Within HSE06, Li$_{2}$HAsS$_{4}$ in P1 (on the lattice of Li2HPS4) is found to have a computed E$_{g}$ of 3.17 eV.
Li3PSe4 in I-42m was studied in HSE06, where its computed E$_{g}$ equals 3.02 eV.
Within r²SCAN+D3(BJ), Cu4ZnCdSi2S4Se4 in P1 is found to have a computed E$_{g}$ of 1.13 eV.
Within r²SCAN50, ordered In$_{0.125}$Ga$_{0.875}$Te$_{0.25}$Se$_{0.75}$ in P3m1 (at 6 GPa) is found to have a computed E$_{g}$ of 2.51 eV.
Within TASK, CuNCO in P2$_{1}$/m is found to have a computed E$_{g}$ of 3.79 eV.
magnesium hexafluorozirconate (MgZrF$_{6}$) in P4/mmm (+2.4% biaxial strain in the (001) plane, other dimensions held) was studied in PBE0, where its computed E$_{g}$ equals 2.60 eV.
In3Ga2BSb6 in P3m1 was studied in r²SCAN0 (remark: doubtful: the run may have ended in a false, metastable or unconverged electronic or spin state), where its computed E$_{g}$ equals 0.53 eV.
Mo$_{16}$AgAu in C2/m (-1.6% uniaxial strain along [100]) was studied in HSE06, where its computed E$_{g}$ equals 0.00 eV.